Simulation summary

Formula, Case, Functional, Remark, Result
surface reaction Mo(NH3)Br4(ads) → MoBr4(ads) + NH3(ads) on Mo/N-terminated β-Mo2N(001), -, optB88-vdW//rev-vdW-DF2, this method puts whole depositions too far uphill; the program warned about an electronic state, reaction energy (each species adsorbed separately) -0.52 eV
decomposition of surface-bound Nb(CH2) to Nb* and CH2* on Si-terminated NbSi2 (10-12), -, r²SCAN+rVV10//rev-vdW-DF2, this method puts whole depositions too far uphill; the surface itself rearranges, reaction energy (each species adsorbed separately) -0.15 eV
Cu(P(CH3)3)(acac)* → Cu(acac)* + P(CH3)3* on the Cu(111) surface, acac: acetylacetonate, RPBE//rev-vdW-DF2, this method puts whole depositions too far uphill, reaction energy (each species adsorbed separately) -0.36 eV
amorphous SiO2 surface with an OH density of 4.1 nm⁻², "reaction O-H* + Hf(NMe2)4 → O-Hf(NMe2)3* + HNMe2 (Hf(NMe2)4 = tetrakis(dimethylamido)hafnium) at a full inhibitor layer of tris(dimethylamino)(methyl)silane (bound by SiMe(NMe2)3 + H* → SiC5H15N2* + C2H7N; 1.4 per nm²), less one molecule per cell,, 1.45 nm² cell", rev-vdW-DF2//r²SCAN+rVV10, not checked against measurements; one patch of a glass that a learned potential made; other bonds change too; the slab has a lower form, reaction energy (from the separated reactants to the adsorbed products) -2.66 eV; reaction energy (from the separated reactants to the separated products) -2.06 eV